Computed values

cubic CdS(110)/SnSe(010) (Cmcm), lattice match 2
functional: r²SCAN+rVV10 with HSE06 band edges
valence-band edge of CdS above that of SnSe: -1.57 eV
conduction-band edge of CdS above that of SnSe: 0.0533 eV

monoclinic InTaO₄(110)/rhombohedral LaAlO₃(112̄0)
functional: r²SCAN+rVV10 with HSE06 band edges
valence-band edge of InTaO₄ above that of LaAlO₃: -0.673 eV
conduction-band edge of InTaO₄ above that of LaAlO₃: -0.557 eV

tetragonal Bi₂MgO₆(100)/rhombohedral Ga₂O₃(101̄1)
functional: r²SCAN+rVV10 with HSE06 band edges
valence-band edge of Bi₂MgO₆ above that of Ga₂O₃: -0.684 eV
conduction-band edge of Bi₂MgO₆ above that of Ga₂O₃: -4.25 eV

Fm-3m NaBr(100) on Pm-3m RbGeI3(100)
functional: r²SCAN+rVV10 with HSE06 band edges
valence-band edge of NaBr above that of RbGeI₃: -2.36 eV
conduction-band edge of NaBr above that of RbGeI₃: 2.62 eV

Fm-3m BaO(100) on P63/mmc CuAlO2(10-10)
functional: r²SCAN+rVV10 with HSE06 band edges
valence-band edge of BaO above that of CuAlO₂: 0.699 eV
conduction-band edge of BaO above that of CuAlO₂: 0.422 eV

cubic NaBr(100)/tetragonal AgGaS₂(101)
functional: r²SCAN+rVV10 with HSE06 band edges
valence-band edge of NaBr above that of AgGaS₂: -1.15 eV
conduction-band edge of NaBr above that of AgGaS₂: 1.91 eV

cubic PbTe(100)/tetragonal SrO₂(001)
functional: r²SCAN+rVV10 with HSE06 band edges
valence-band edge of PbTe above that of SrO₂: 1.65 eV
conduction-band edge of PbTe above that of SrO₂: -2.67 eV

cubic CsBr(110)/cubic BaSnO₃(100)
functional: r²SCAN+rVV10 with HSE06 band edges
valence-band edge of CsBr above that of BaSnO₃: -0.308 eV
conduction-band edge of CsBr above that of BaSnO₃: 2.67 eV

cubic SrF₂(111)/trigonal Ac₂O₃(0001)
functional: r²SCAN+rVV10 with HSE06 band edges
valence-band edge of SrF₂ above that of Ac₂O₃: -3.25 eV
conduction-band edge of SrF₂ above that of Ac₂O₃: 0.935 eV

tetragonal ZnF₂(100)/tetragonal MgSb₂O₆(001), lattice match 2
functional: r²SCAN+rVV10 with HSE06 band edges
valence-band edge of ZnF₂ above that of MgSb₂O₆: -1.43 eV
conduction-band edge of ZnF₂ above that of MgSb₂O₆: 1.45 eV

trigonal MgCl₂(0001)/orthorhombic RuSb₂(110)
functional: r²SCAN+rVV10 with HSE06 band edges
valence-band edge of MgCl₂ above that of RuSb₂: -4.16 eV
conduction-band edge of MgCl₂ above that of RuSb₂: 2.32 eV

orthorhombic YAlO₃(100)/rhombohedral MgTiO₃(101̄4)
functional: r²SCAN+rVV10 with HSE06 band edges
valence-band edge of YAlO₃ above that of MgTiO₃: 0.585 eV
conduction-band edge of YAlO₃ above that of MgTiO₃: 2.67 eV